Simulation summary

[RPBE on r2SCAN geometries] Hf-site Ag in amorphous Hf41Si11N48, arithmetic mean over sites (remark: not checked against measurements; a learned potential made the glass; some hops end in hardly any well; some hops differ from the host atom's; sites were chosen for an easy hop of the host's atom): excess activation energy of vacancy-mediated hopping over Hf's own (hop barrier difference less vacancy binding) = -1.00 eV
[DFT (r2SCAN)] Cu_i in amorphous Al2SiO5, q = 0, ensemble mean over amorphous models, lowest-energy site in each (remark: a learned potential made the glass): net atomic charge of Cu from Bader analysis = 0.14 e, net spin moment = 1 Bohr magnetons